[PBEsol] Cd3HgZn4S8 (Pm), Cd-site Al (Al_{Cd}) (site 3 of 3), substituted fraction x = 1/6: substitution energy = -0.39 eV
[r2SCAN] Mg4IrPdGe2 (P-6m2), Ge-site Sn (Sn_{Ge}) (next to 3 Ir), with 25% tin: lattice parameter a = 4.406 angstrom, lattice parameter c = 8.590 angstrom, ⟨d⟩ from the doped site to its 3 NNs = 2.544 angstrom, relative change in mean atomic volume = 3.165 %
[MS0] Tl2AlGaSe4 (I-42m) (remark: doubtful: the cell and its end members may not have kept one structure): TlGaSe2–TlAlSe2 mixing energy (I4/mcm endmembers as reference) = 0.113 meV per atom
[r2SCAN+SOC] Sc4SbTe3 (Cmmm), neutral Sc interstitial (Sc_{i}), 32 atoms/cell: density of electronic states g(E) within roughly 0.4 eV on either side of the Fermi level = 0.682 states/eV per atom
[N12] Cs2KMoF6 (Fm-3m), neutral Cs vacancy (V_{Cs}), 30-atom cell, μi = μi(pure element) (remark: doubtful: it includes the strain energy of another functional's geometry): E_form = 1.82 eV
[r2SCAN+rVV10] NaMoF6 (Fm-3m): net magnetization = 0.12 μB/atom
[LDA] HfTiGe2O8 (Imm2), neutral Ti-on-Ge antisite (site 2 of 2), 24-atom cell, from the pure elements: E_form = -4.45 eV
[HSE06] Mg5Sc6Al (Cmmm), Mg-site Sn (Sn_{Mg}) (next to 6 Mg and 8 Sc), substituted fraction x = 1/15: substitution energy = -1.75 eV
[r2SCAN] K2PbSnAs2 (P3m1), neutral K vacancy (V_{K}) (3-fold site), 24 atoms/cell (remark: doubtful): net spin magnetisation per cell = 0.000 Bohr magnetons, maximum spin magnetic moment on a single atom = 0.000 Bohr magnetons
[HISS] (100)-oriented YbMgGe surface (Pnma), 3.6 Å slab (remark: doubtful: this k-mesh is coarse for a metal): conduction band minimum below the vacuum level = 2.18 eV
[SG4] Mg5ZrTa3 (Imm2): ΔEf = 0.15 eV per atom
[r2SCAN] Sc6RuP2 (P31m), neutral Sc vacancy (V_{Sc}) (12-fold site), 27 atoms/cell: density of electronic states g(E) within roughly 0.4 eV on either side of the Fermi level = 0.827 states/eV per atom
[r2SCAN] (100)-oriented CrSi surface (P4/nmm), 10.5 Å slab (remark: doubtful): density of electronic states g(E) within roughly 0.2 eV on either side of the Fermi level = 0.477 states/eV per atom, electron spin polarization in an energy window around EF = 23.82 %, maximum spin magnetic moment on a single atom = 3.249 Bohr magnetons
[MACE-MPA-0 (machine-learned potential)] Ir4MgZnAl2 (I4/mmm): bulk modulus K = 216 GPa
[r2SCAN] (11-20)-oriented HfPd2P2 surface (P-3m1), 5.8 Å slab: surface energy per unit area = 1.25 J m⁻²
[r2SCAN] FeCo3Ga2 (P4/mmm), Fe-site Cu (Cu_{Fe}), substituted fraction x = 1/4 (remark: doubtful: the cells may be in different spin or electronic states, so their differences needn't come from the stated change): substitution energy = 1.43 eV
[HSE06] B5P2AsBi2 (P1): atomic volume = 14.9 A^3/atom
[PBEsol] (001)-oriented ZrTaC2 surface (P4/nmm), 9.1 Å slab: calculated bandgap = 0.00 eV
[HSE06] Cu8In3Sn (Cm), neutral In vacancy (V_{In}) (next to 12 Cu, 1 In and 3 Sn), 36 atoms/cell: density of electronic states g(E) within roughly 0.4 eV on either side of the Fermi level = 0.239 states/eV per atom
[PBEsol] HgSe (P4_2/mnm), Hg-site Ag (Ag_{Hg}), substituted fraction x = 1/16: substitution energy = 0.84 eV
[PBEsol] ZnAl3, (110) film, about 8 Å thick ({100} on the underlying cubic axes), with Cd for the outermost Al: mean NN distance = 2.762 angstrom, vertical height h between the lowest and highest atoms = 6.857 angstrom, nearest-neighbour distance from a substitution site to the rest of the slab = 2.747 angstrom
[HSE06] Y5InSe4 (I4/m): density of electronic states g(E) within roughly 0.4 eV on either side of the Fermi level = 0.299 states/eV per atom
[r2SCAN] CuBiSF2 (Cmcm), (110) surface, 14.7 Å film: conduction band minimum below the vacuum level = 3.46 eV
[HSE06] MAX-phase Ti2GaN, Ti-site Sb (Sb_{Ti}), substituted fraction x = 1/16: substitution energy = 5.24 eV
[HSE06] BeZn3Te4 (P-43m), Te-site Sb (Sb_{Te}), substituted fraction x = 1/16 (remark: doubtful: it includes the strain energy of another functional's geometry): substitution energy = 2.04 eV
[r2SCAN] (110)-oriented TaMn surface (Pm-3m), 8.6 Å slab: surface energy per unit area = 2.93 J m⁻²
[HSE06] LiCl (F-43m), (110) surface, 3.8 Å film: calculated minimum direct band gap = 7.343 eV; vs experimental value: bulk LiCl (rock-salt, Fm-3m): band gap = 9.5 eV (approximate)
[PBEsol] Zr6NO (R32), O-site C (C_{O}), substituted fraction x = 1/4 (remark: doubtful: a label or description may not fit the structure that was computed): substitution energy = 4.20 eV
[r2SCAN] (11-20)-oriented YNbN2 surface (P6_3/mmc), 7.9 Å slab: surface energy per unit area = 2.45 J m⁻²
[LDA] Rb2SeF4Br2 (I4/mmm), Rb-site Cs (Cs_{Rb}), substituted fraction x = 1/8: calculated largest gap near EF = 2.053 eV, calculated gap between the highest occupied and lowest unoccupied levels = 2.053 eV
[HLE16] (010)-oriented MgHg2Te3 surface (Imm2), 6.9 Å slab: ionization potential (IP) = 6.81 eV
[r2SCAN] CaPdIn5 (P4/mmm), neutral N interstitial, 28-atom cell: density of electronic states g(E) within roughly 0.4 eV on either side of the Fermi level = 0.350 states/eV per atom